When the Au-Li pair (Au_Si–Li_i) in Si (charge -2, C3v symmetry, atom: the defect's Li, with 1 Au and 9 Si as neighbours) is calculated with HSE06 at r2SCAN's lattice, the highest single-atom vibrational wavenumber in a 64-site cell with one k-point and all other atoms frozen is 478 cm⁻¹.
When B1 MgO with 4 substitutional Be on the Mg sublattice per 16-formula-unit supercell (one quasi-random cell, (001) film clamped to the lattice of TiN, space group P1, pseudocubic axes a ≤ b) is calculated with GGA-PBEsol (remark: not checked against measurements; the film keeps a shear from its dopants' order), the lattice constant a is 4.192 Å, the b is 4.197 Å and the c-axis length is 4.176 Å.
We ran r²SCAN on interstitial Ru (Ru_i) in TiSi2 (space group Cmcm) and found that its QTAIM atomic charge q(Ru) is -2.79 e, its atomic magnetic moment of ruthenium is 0 μB, its relaxation volume ΔV_rel is 25.2 Å³, its nearest Ru–Si separation is 2.20 Å and its nearest Ru–Ti separation is 2.79 Å.
When a regular Al-O bond near the interface of SiO2 on the polar faces of Al0.25Ga0.75N (0.1 Å into the amorphous SiO2 from interface 1, the metal face, (0001), of Al0.25Ga0.75N against SiO2, total charge 0, reaction: Al-O + H2O → Al-OH + H-O) is calculated with r2SCAN+rVV10 (remark: one path at one site in one model; may include a change elsewhere in the stack; not checked against measurements), the forward energy barrier is 2.39 eV, the energy of the transition state relative to the final state is 0.15 eV and the energy of reaction (final minus initial state) is 2.24 eV.
When one N2 molecule in borosilicate glass (BSG) with 4 B atoms per 15 Si atoms (Si30B8O72 cell) is calculated with PBE0-D3(BJ) on r2SCAN+rVV10 geometries (remark: not checked against measurements; the glass is a bond-switching model), the binding energy at the deepest site in the host (free gas as zero, negative if bound, median across 5 cells) is -0.30 eV.
When a free-standing 0.44 nm thick (10-10) film of Ta2N (space group P-3m1) (5 atomic layers, both faces Ta-terminated and cut 0.89 Å above the next Ta layer, 300 K, current along [1-210]) is calculated with PBEsol on rescaled r2SCAN geometries (remark: not checked against measurements), the ballistic electrical conductance per unit transverse length is 7.61 G₀/nm, the conductance per unit cross-section in the ballistic limit is 1.33 ×10¹⁵ S/m², the ballistic G/A as a fraction of the bulk value is 1.93 and the conductivity relative to bulk at the same constant relaxation time is 1.27.
We ran r2SCAN+rVV10//rev-vdW-DF2 on Hf(NH)Br3(ads) → Hf(NH)Br2(ads) + Br(ads) on HfN(100) with mixed Hf/N termination (remark: the same calculation in rev-vdW-DF2 missed its lab check) and found that its Ea from the adsorbed reactant is 0.75 eV.
We ran LAK on r2SCAN geometries on an O atom (bonded to 4 Zn; 3.37 Å from the defect) at an O vacancy (charge 0; the missing O was bonded to 4 Zn; nearest metals Zn at 1.7 Å, Zn at 1.7 Å, Zn at 1.8 Å, Zn at 2.4 Å and Zn at 3.2 Å) in amorphous oxide of In and Zn in the atomic ratio 1:5 (remark: such values missed their lab check; a learned potential made the glass) and found that its C_Q(¹⁷O) is -2.29 MHz.
When As substituting for O (AsO) in alpha-Al2O3 (space group R-3c) (net spin 1 μB at charge +2 and 0 μB at charge +1) is calculated with HSE06 + one-dimensional multiphonon theory (remark: one charge is never the lowest (negative U); such values missed their lab check badly, and real capture can be far faster), the direct MPE hole capture cross section at room temperature (initial charge +1) is 1.8e-23 cm², the direct MPE hole capture cross section at 450 K (initial charge +1) is 1.7e-22 cm², the hole trapping coefficient at room temperature via direct multiphonon emission, trap charge state +1 prior to capture is 1.5e-16 cm³/s and the local Arrhenius activation energy of the cross-section for capturing a hole at charge +1, near 300 K is 0.13 eV.
We ran r2SCAN molecular dynamics on the recoil ejection of Mo from the surface of N/Mo(110) at a coverage of 3.6 atoms/nm² (kick along the outward normal to the Mo atom, which has 10 Mo-Mo and 1 Mo-N bonds to the surface and lies 1.08 Å below the highest atom, 0.84 nm² cell at 0 K, one trajectory after a recoil of 11.49 eV) and found that its site-projected magnetic moment of the Mo (atomic spheres) at 100.73 fs is 4.13 μB, its site-projected magnetic moment of the Mo (atomic spheres) at 131.6 fs is 4.41 μB, its site-projected magnetic moment of the Mo (atomic spheres) at 170.08 fs is 4.48 μB and its site-projected magnetic moment of the Mo (atomic spheres) at 226.22 fs is 4.54 μB.
We ran rev-vdW-DF2 on an ordered monolayer of the sulfonic acid C18H38O3S (R-SO3H → RSO3* + H*, R = octadecyl, H* on a surface anion) on bare m-ZrO2(001) surface (3.73 molecules per nm², 1 per cell) (remark: not checked against measurements; the surface may rebuild to a lower form) and found that its reaction energy per molecule relative to the uncoated surface and gas-phase molecules (negative = favorable) is -4.19 eV and its areal reaction energy ΔE/A (uncoated surface and gas as reference, ΔE < 0 favorable) is -15.6 eV/nm².
We ran PBEsol (partly with r2SCAN force constants) + T-matrix and Boltzmann transport on Cr on Ga's site in zinc-blende GaP (space group F-43m) (charge -1, 4 unpaired electrons, no free-carrier scattering) (remark: the same calculation in r2SCAN missed its lab check on dopants that give free carriers; the defect's scattering is probably a little low; leaves out scattering by the defect's spin or reorientation; rough, as its electronic state depends on the k-points; sensitive to a small gap between the defect's levels) and found that its defect concentration giving ΔκL/κL,0 = −10% at room temperature is 7e+17 cm⁻³ and its defect concentration giving ΔκL/κL,0 = −50% at room temperature is 1.3e+19 cm⁻³.
When the Ti-Zr pair (TiHf–ZrHf) in baddeleyite-type HfO2 (charge -2, spin 1, about C1 symmetry, nucleus: Ti with 7 O at 2.14 to 2.34 Å, part of the defect and with the most spin) is calculated with PBEsol on HSE06 geometries (remark: transition-metal guests' couplings missed their lab check; the orbital term is left out, and may be large), the A_dip(⁴⁷Ti) (A∥ = A_iso + 2A_dip) is -3.03 MHz.
We ran rev-vdW-DF2 on SiH3N(CH3)2 adsorbed on Si-terminated NiSi2(111) precovered with 3.5 N(CH3)2 per nm² (1.15 nm² cell) (remark: this method missed its lab check on clean surfaces; it binds differently on the clean surface) and found that its ΔE_ads relative to the clean surface (positive = weaker adsorption) is 0.46 eV.
When OH at the β-Si3N4(0001) surface with Cl and NH densities of 6.0 and 6.0 per nm² (coverage 0.67 per nm², reacted: its O on 1 Si, Cl came loose from the slab, and in the surface 1 Si-Cl bond opened) is calculated with HSE06-D3//r2SCAN+rVV10 (remark: not checked against measurements; other products may be lower), the energy of reactive adsorption from the gas phase, negative for exothermic adsorption is -1.14 eV.
When ZrCl4 adsorbed on GaN(10-10) carrying a single OH on every top-layer Ga and a single H on every top-layer N (coverage 1.01 per nm², intact) is calculated with ωB97M-V//r2SCAN+rVV10 (remark: not checked against measurements), the adsorbate binding energy Eb (more negative = stronger binding) is -2.67 eV.
We ran HSE06 ΔSCF on an O atom (bonded to 1 H at 0.96 Å and 1 Si at 1.61 Å with an angle of 117°; bonded to the added H; 1.8 Å into the amorphous SiO2 from the interface) at interstitial H (charge +1; 2.3 Å into the amorphous SiO2 from the interface) in a stack of a-Al2O3/a-SiO2 stack (remark: atoms' shifts narrowly missed their lab check; one small model of the interface; includes a wider rearrangement of the stack; includes this model's interface dipole) and found that its O 1s XPS peak shift toward higher binding energy from the average position inside the amorphous Al2O3 before the defect is introduced is 0.93 eV.
We ran r²SCAN on interstitial Si (Si_i) in 3C-SiC (net spin 0 μB at charge +4 and 1 μB at charge +3) (remark: depends on the cell's size; this method missed its lab check) and found that its transition level ε(+4/+3) measured from the VBM is 0.98 eV and its transition level ε(+4/+3) measured down from the CBM is 0.74 eV.
We ran binary-encounter-Bethe (BEB) theory on Hartree-Fock orbitals with an ωB97M-V threshold on gaseous ScF (name: scandium monofluoride) (remark: not checked against measurements; its ionization threshold is unsure; spin-contaminated) and found that its total electron ionization cross section at 50 eV is 5.87 Å², its total electron ionization cross section at 70 eV is 5.85 Å² and its total electron ionization cross section at 100 eV is 5.54 Å².
We ran ωB97M-V/SMD//B3LYP-D4 on the second transition state in the aqueous cleavage of the Si-C bond of SiF3-CH2F (a cluster model of a low-k film, as made or after a plasma) by OH⁻ (3 further explicit waters, etchant at 1 mol/L, associative path; at this point: Si-O forms, Si-C breaks and H transfer) and found that its WBI(Si–C_leaving) is 0.28, its IAO atomic charge at the Si centre is 1.95 e, its IAO charge on the leaving C is -0.38 e and its Wiberg bond order (WBO) of the forming silicon–oxygen bond is 0.43.
When AlI3 adsorbed on the Al-terminated Ni2Al3(10-11) surface is calculated with RPBE//rev-vdW-DF2 (remark: the same calculation in rev-vdW-DF2 missed its lab check on binding energies; some starts fell apart, so it may be short-lived), the Gibbs free energy change on adsorption (harmonic) at 200 °C and 10 Pa is -0.62 eV, the Gibbs free energy change on adsorption (harmonic) at 300 °C and 10 Pa is -0.35 eV and the Gibbs free energy change on adsorption (harmonic) at 400 °C and 10 Pa is -0.09 eV.
When a Zn atom (neighbours O at 1.97, 2.10, 2.12 and 2.14 Å; H at 1.65 Å; nearest metal Zn at 2.67 Å; 1.65 Å from the defect) at an O vacancy holding one H (charge -1; as H on metal; the missing O was bonded to 1 In and 3 Zn; nearest metals In at 1.6 Å, Zn at 2.0 Å, Zn at 2.0 Å, Zn at 2.2 Å and Zn at 3.1 Å) in amorphous 2:1:3 indium-gallium-zinc oxide is calculated with r²SCAN (remark: not checked against measurements; a learned potential made the glass; it may ionize in a larger cell; metals trap two of the electrons, and in HSE06 such forms are almost never as stable as charge +1; without the cell's charged background, about 0.2 eV higher per unit of positive charge; with the core hole its sign may differ), the initial-state Zn 1s core-level binding energy shift relative to the Zn average in the defect-free film is 0.24 eV and the Zn 1s BE shift (initial state only, same atom, defective minus pristine) is 0.46 eV.
We ran optB88-vdW//rev-vdW-DF2 on the dissociation step *CH3N(CH)NH2 → *CH3NCH + *NH2 on the (110) facet of W (remark: not checked against measurements) and found that its ΔE_rxn (species adsorbed separately) is -2.44 eV.
We ran GGA-PBEsol on rutile TiO2 with 2 Sc for Ti and 1 Mo for Ti in 16 formula units (lowest arrangement found, stress-free, space group Cm, the ideal rutile cell's axes a ≤ b) (remark: not checked against measurements; the rutile cell can't hold a distortion that may lower it; functionals give different space groups; undoped rutile TiO2 comes out much too soft; includes local shifts around the defects) and found that its avg. Ti polar shift ∥ a is 0.022 Å, its polar displacement parallel to b averaged over titanium sites is 0.037 Å and its avg. Ti polar shift ∥ c is 0.000 Å.
When H at an interstitial site in amorphous Sn-Zn oxide (Sn:Zn = 2:1 at. ratio) (mean over sites) is calculated with HISS (remark: a learned potential made the glass; not checked against measurements; some of its traps are shallow in r2SCAN, and may ionise in a larger cell), the transition level ε(+1/−1) measured down from the CBM is -0.39 eV and the position of the +1/-1 charge-state transition below the conduction band bottom, once each charge state has taken any downhill hop is -0.45 eV.
We ran r2SCAN+rVV10 on (001)-oriented polar orthorhombic Hf0.5Zr0.5O2 (space group Pca2_1) between short-circuited tantalum-terminated TaN(111) electrodes (8 cation planes thick, ordered alloy, rock-salt TaN strained to fit the film, abrupt single-domain model, polarization counted from cubic fluorite, with 1/2 H added for each outermost cation at its top interface, polarized away from the top interface, at the interface that the polarization points toward) (remark: not checked against measurements) and found that its areal density of Hf(film)–Ta(electrode) contacts is 15.1 per nm², its shortest Hf(film)–Ta(electrode) distance is 2.91 Å and its mean interfacial bond length between film Hf and electrode Ta is 3.35 Å.
We ran LAK on r2SCAN geometries on an O atom (bonded to 3 Ga; 3.84 Å from the defect) at an O vacancy holding two H (charge 0; as two H on metals; the missing O was bonded to 3 Ga; nearest metals Ga at 1.9 Å, Ga at 2.2 Å, Ga at 2.6 Å, Ga at 2.7 Å and Ga at 2.9 Å) in glassy Ga2O3 (remark: such values missed their lab check; a learned potential made the glass) and found that its C_Q(¹⁷O) is 4.97 MHz.
We ran PBEsol ΔSCF on HSE06 geometries on a Si atom (bonded to 4 O at 1.58 to 1.69 Å; 2.7 Å from the defect's centre; 1.0 Å into the amorphous SiO2 from the interface) at an O vacancy with added H (charge +1; 0.4 Å into the orthorhombic Hf0.5Zr0.5O2 from the interface) in a stack of orthorhombic Hf0.5Zr0.5O2(100) on amorphous SiO2 (remark: atoms' shifts narrowly missed their lab check; one small model of the interface; the alloy is an ordered stand-in; includes a wider rearrangement of the stack; the frozen core made Si's shifts 12% too large in test molecules) and found that its Si 2p chemical shift relative to the same atom in the absence of the defect is 0.52 eV, its initial-state Si 2p binding energy shift relative to the same atom in the defect-free structure is 0.45 eV and its ΔEB^final(Si 2p), screening term only, vs. the same atom without the defect is 0.07 eV.
When the reaction Rh(acac)(cod)* → Rh(acac)* + cod* on Rh(111) precovered with 0.6 acac per nm² (1.57 nm² cell, acac: acetylacetonate, cod: 1,5-cyclooctadiene) is calculated with r2SCAN+rVV10//rev-vdW-DF2 (remark: the same calculation in rev-vdW-DF2 missed its lab check on clean surfaces' barriers; DFT didn't follow the whole path; the slab's lower magnetic state isn't used), the Ea from the adsorbed reactant is 1.97 eV and the transition-state energy relative to the gas-phase reactant is -1.37 eV.
We ran r²SCAN on Mo diffusion by exchange with a vacancy in HfC (space group Fm-3m) (on Hf's site, paired with a vacancy of Hf, rich limits set by the pure elements or spontaneous vacancies, ignoring other compounds) (remark: this method missed its lab check; a lower path may be missing; diffusion in real samples may be far faster) and found that its activation energy of diffusion with equilibrium vacancies, Hf-rich is 13.25 eV and its activation energy of diffusion with equilibrium vacancies, C-rich is 11.81 eV.
We ran r2SCAN+rVV10 with HSE06 band edges on vanadium (V, which isn't a vacancy) on Cd's site in Mg3CdTe4 (space group P-43m) (an ordered alloy) (remark: this method missed its lab check) and found that its maximum stable charge state, q_max is 1 e and its lower limit of the stable charge states is 0.00 e.
We ran r2SCAN+rVV10 on the band of the symmetric Si-C stretch of CH3 bonded to Si (mixed with the symmetric Si-O stretch of O bonded to two Si; motion of the slab's own bonds; one mode per cell) at the reacting site after the step O-H* + SiMe3(OEt) → O-SiMe3* + EtOH on amorphous SiO2 surface carrying 4.1 × 10¹⁴ OH/cm² (1.5 nm² cell) (remark: one small patch, and a learned potential made the glass; the product may have lower forms) and found that its average interatomic distance in the bonds that stretch is 1.856 Å and its Cartesian spring constant between the bonded atoms along the internuclear axis is 15.6 eV/Å².